Calculations on MnRh2Ga in Fm-3m with rSCAN yield a density of states within about 0.2 eV of the Fermi energy of 0.601 states/eV per atom, an average Fermi velocity of 2.984 10⁵ m/s, a spin polarisation near the Fermi level of 65.70 % and a highest spin moment of any atom of 3.684 Bohr magnetons.

With WC, we obtain for monoclinic Zr2MgN in C2/m, No. 12 a density of states within about 0.2 eV of the Fermi energy of 0.732 states/eV per atom and an average Fermi velocity of 2.909 10⁵ m/s.

Calculations on tetragonal Cu3Au in I4/mmm, No. 139 (+3% uniaxial deformation along [001]) with HLE17 yield a density of states within about 0.2 eV of the Fermi energy of 0.251 states/eV per atom and an average Fermi velocity of 12.34 10⁵ m/s.

Calculations on orthorhombic Al3Cu2NiZrSc2 in Amm2, No. 38 ((100)-plane biaxial strain: +2.25%) with r2SCAN meta-GGA yield a density of states within about 0.2 eV of the Fermi energy of 0.463 states/eV per atom and an average in-plane stress (tensile positive) of 1.874 GPa.